{"compound": "Cd₄SSe₂Te", "space_group": "#115", "system": "+1% uniaxial strain along [001], other dimensions held", "method": "DFT (PBEsol)", "CBM effective mass [m_e]": 0.05}
{"compound": "Co₄Ir₂MoTa", "space_group": "#65", "system": "-1.5% uniaxial strain along [001]", "method": "PET-OMat-S (machine-learned potential)", "E_strain [meV/atom]": 2.314, "longitudinal stress in uniaxial tension (+) or compression (−) [GPa]": -3.826}
{"compound": "InAl4NAs4", "space_group": "R3m", "method": "r2SCAN meta-GGA", "crystal density [g/cm3]": 4.197, "average nearest-neighbour interatomic distance [angstrom]": 2.311, "unit cell dimension a [angstrom]": 3.908, "cell parameter along the c axis [angstrom]": 48.13, "mean distance d_avg of the 4 nearest atoms from the As site [angstrom]": 2.457}
{"compound": "AlPt₃Fe₂", "space_group": "#65", "system": "spins alternating (100) planes", "method": "DFT (PBEsol)", "cell volume per atom [Å3/atom]": 14}
{"compound": "Hf₅Si₂N₃", "space_group": "#166", "method": "PET-OMat-S (machine-learned potential)", "E_form [eV atom⁻¹]": -1.3}
{"compound": "HgCd2S2Se", "space_group": "R3m", "method": "DFT (PBEsol)", "E_form [eV atom⁻¹]": -0.5}
{"compound": "LaIn₂NaP₂", "space_group": "#164", "method": "DFT (PBEsol)", "DOS near E_F (about ±0.2 eV) [states/eV per atom]": 0.664}
{"compound": "Zn₃STe₂", "space_group": "#1", "method": "Stillinger-Weber (force field)", "remark": "doubtful: it relaxed to a cell whose proportions differ from the given one's by over 8%", "cell volume per atom [Å3/atom]": 24}
{"compound": "AlInCaSe₄", "space_group": "#82", "system": "+1% biaxial strain in the (100) plane", "method": "HSE06 hybrid DFT", "calculated band gap E_g [eV]": 3.2}
{"compound": "B2 RhMn", "method": "DFT (PBEsol)", "E_form [eV atom⁻¹]": -0.1}
{"compound": "Mo₃VS₇Se", "space_group": "#156", "method": "r²SCAN+D3(BJ)", "crystal density [g/cm3]": 4.916, "average nearest-neighbour interatomic distance [angstrom]": 2.399, "unit cell dimension a [angstrom]": 3.185, "cell parameter along the c axis [angstrom]": 24.69, "mean distance d_avg of the 6 nearest atoms from the V site [angstrom]": 2.357}
{"compound": "CuRuW", "space_group": "#107", "system": "+1% biaxial strain in the (110) plane", "method": "r²SCAN+rVV10", "DOS near E_F (about ±0.2 eV) [states/eV per atom]": 0.902, "mean Fermi velocity ⟨v_F⟩ [10⁵ m/s]": 2.193}
{"compound": "Cu₂SiS₃", "space_group": "#9", "system": "on the lattice of Cu2SiSe3", "method": "HSE06 hybrid DFT", "calculated band gap E_g [eV]": 2.5, "experimental value": "unstrained Cu2SiS3 (phase not stated): band gap 2.56 eV"}
{"compound": "RhFeSrAs₂", "space_group": "#22", "system": "F222 order", "method": "PET-OMat-S (machine-learned potential)", "transverse elastic wave velocity in the polycrystal [km/s]": 2.190, "Debye characteristic temperature from elastic data [K]": 270.9}
{"compound": "NiPdFe₃Mn₃", "space_group": "#63", "method": "MS-PBEl", "remark": "doubtful: it includes the strain energy of another functional's geometry", "ΔE vs. C2/m order [meV/atom]": -15.56}
{"compound": "C₁₄H₁₂O₈S₄", "space_group": "#2", "system": "+1% uniaxial strain along [001]", "method": "DD-r²SCANH", "calculated min. direct gap [eV]": 2.772}
{"compound": "MoTiGe", "space_group": "#62", "method": "r2SCAN meta-GGA", "calculated band gap E_g [eV]": 0.0}
{"compound": "Mo₈TaZr₃", "space_group": "#160", "method": "OFR2", "DOS near E_F (about ±0.4 eV) [states/eV per atom]": 0.631}
{"compound": "Mg5SSe4", "space_group": "Immm", "method": "HSE06 hybrid DFT", "cell volume per atom [Å3/atom]": 20}
{"compound": "C₁₀H₄Cl₂N₄Se₄", "space_group": "#14", "method": "r²SCAN+D3(BJ)-ATM", "hole conductivity effective mass (directional harmonic mean) [m_e]": 1.712}
{"compound": "Zr2Ti2Zn", "space_group": "Cmmm", "method": "DFT (PBEsol)", "DOS near E_F (about ±0.2 eV) [states/eV per atom]": 1.158, "Voigt–Reuss–Hill shear modulus [GPa]": 35.57, "aggregate Young's modulus Y (VRH) [GPa]": 96.02, "ν_H": 0.350, "polycrystalline longitudinal elastic wave velocity v_l [km/s]": 4.971, "transverse elastic wave velocity in the polycrystal [km/s]": 2.390}
{"compound": "ZrHfCN", "space_group": "#99", "method": "optB88-vdW", "cell volume per atom [Å3/atom]": 12}
{"compound": "Cd6S2SeTe3", "space_group": "Cm", "method": "MS2", "E_form [eV atom⁻¹]": -0.5}
{"compound": "ZnLa₂Si", "space_group": "#123", "method": "HSE06 hybrid DFT", "mean Fermi velocity ⟨v_F⟩ [10⁵ m/s]": 4.129}